rVV10 run on C4MnNS5 in C2/c finished: lattice constant a = 12.60 Å, lattice constant b = 6.917 Å, lattice constant c = 11.33 Å, density = 1.899 g/cm³, mean distance to the nearest neighbour = 1.566 Å, β of the conventional cell = 100.8 °
LDA run on Ti2PtAl3 in Cmmm (remark: doubtful: it includes the strain energy of another functional's geometry) finished: formation energy = -0.68 eV per atom
MACE-MPA-0 (machine-learned potential) run on Mg2LuTaO6 in R3 finished: bulk modulus = 151 GPa
r2SCAN run on Tb2O3 in P-3m1, +1% (0001) biaxial strain finished: largest spin moment on one atom = 5.837 μB, energy relative to the unstrained cell = 2.200 meV/atom, mean in-plane stress, positive in tension = 2.730 GPa
PBEsol+DMFT run on TaRuFeIn in F-43m finished: largest lasting moment of a d shell in the paramagnet = 0.156 μB, largest instantaneous moment of a d shell = 1.743 μB, mass enhancement of the quasiparticles = 1.456
vdW-DF run on CSe2 in P42/mnm finished: volume = 35.7 Å³ per atom
PBEsol run on InAl2 in P-3m1, -2% (0001) biaxial strain (remark: without LO-TO splitting) finished: highest zone-center phonon = 257 cm⁻¹
HSE06 run on ZnBiAsO5 in P-1 finished: calculated smallest direct gap = 4.895 eV
HSE06 run on Pt5Cu in P-62m finished: volume = 14.8 Å³ per atom
PET-MAD-S 1.6 (machine-learned potential) run on ZrTiN2 in C2, -4.5% (010) biaxial strain finished: volume = 10.3 Å³ per atom
rev-vdW-DF2 run on Fe4STe3 in P4mm finished: lattice constant a = 3.634 Å, lattice constant c = 12.17 Å, density = 6.592 g/cm³, mean distance to the nearest neighbour = 2.403 Å, shortest distance from Te to its first shell of neighbours = 2.480 Å, longest distance from Te to its first shell of neighbours = 2.572 Å
r2SCAN run on MnAu6Li in C2/m finished: magnetic moment = 0.57 μB per atom
r2SCAN run on CoPt2Ni5 in Cmmm finished: density of states within about 0.2 eV of the Fermi level = 1.052 states/eV per atom, spin polarisation near the Fermi level = -71.53 %, largest spin moment on one atom = 1.998 μB
rVV10 run on HfSb in P63/mmc finished: density of states within about 0.2 eV of the Fermi level = 0.420 states/eV per atom
MGGAC run on Ti2TaC in P63/mmc finished: density of states within about 0.2 eV of the Fermi level = 0.820 states/eV per atom
PBEsol run on LaCu2Ga in P63/mmc finished: formation energy = -0.32 eV per atom
GW (G₀W₀@HSE06) run on C4H4Cl2 in P-1, 6 GPa finished: calculated smallest direct gap = 4.347 eV
r2SCAN+rVV10 run on Mn2MoN in P-6m2 finished: magnetic moment = 0.95 μB per atom
LDA run on Li2MgCdBi2 in P-4m2 finished: formation energy = -0.33 eV per atom
HSE06+D3 run on HfZrSeO5 in Pm finished: calculated band gap = 2.00 eV
PET-OMAD-S (machine-learned potential) run on Li2HgGeS3Se in Cm finished: bulk modulus = 40 GPa
non-SCC DFTB+LJ (tight binding) run on C4H12Si in Pnma, 6 GPa (remark: doubtful) finished: hole mass (harmonic mean over directions) = 6.871 m_e
r2SCAN run on NbVReMoB4 in Amm2 finished: longest distance from Re to its first shell of neighbours = 2.433 Å
r2SCAN+D3(BJ) run on Ga2SeS in R3m, R3m ordering, 50% unlike pairs finished: energy relative to the P2/m order = 2.288 meV/atom